With HISS, we obtain for a (0 1 0)-oriented surface of monoclinic Ag2 Hg1 Se1 Si1 Te3 (Cm, No. 8) (8.8 Å slab) an ionization energy of 6.11 eV.
With HSE03, we obtain for a (1 1 0)-oriented surface of monoclinic Br5 Na2 Tl3 (C2/m, No. 12) (8.4 Å slab) an ionization energy of 6.06 eV.
Calculations on a (1 0 0)-oriented surface of monoclinic Al2 Ga1 N3 (C2/m, No. 12) (18.5 Å slab) with r²SCAN+D3(BJ) yield an ionization energy of 4.79 eV.
With TM, we obtain for a (1 0 0)-oriented surface of orthorhombic Pb3 Se1 Sn2 Te4 (Imm2, No. 44) (8.9 Å slab) an ionization energy of 4.43 eV.
Calculations on the (11-20) surface of Al4N2PAs (P3m1) (3.5 Å film) with HLE17 yield an ionization energy of 6.84 eV.
Calculations on a (0 1 0)-oriented surface of monoclinic Al4 As4 Ga1 P1 (Cm, No. 8) (8.0 Å slab) with HSE06 hybrid DFT yield an ionization energy of 5.86 eV.
Calculations on a (10-10)-oriented slab of F3 Ga1 (around 7 angstroms thick, outermost fluorine swapped out for bromine) with TPSS yield an ionization energy of 7.99 eV.
With r2SCAN meta-GGA, we obtain for the (11-20) surface of GaAl3N2P2 (P3m1) (3.5 Å film) an ionization energy of 6.04 eV.
Calculations on a (1 0 1)-oriented surface of tetragonal Br2 Cl4 Pd1 Tl2 (I4/mmm, No. 139) (11.3 Å slab) with DFT (PBEsol) yield an ionization energy of 6.64 eV.
With DFT (PBEsol), we obtain for a (1 0 0)-oriented surface of tetragonal Ag2 Br2 Cl3 Cs3 (I4/mmm, No. 139) (7.7 Å slab) an ionization energy of 5.02 eV.
With HSE06 hybrid DFT, we obtain for a (1 0 0)-oriented surface of tetragonal Br4 Cs2 I2 Sn1 (I4/mmm, No. 139) (11.9 Å slab) an ionization energy of 6.99 eV.
Calculations on a 2D form of rhombohedral ordered Zr0.75Ti0.25S2 (R-3m, No. 166) (2L) with MS-PBEl yield an ionization energy of 6.40 eV.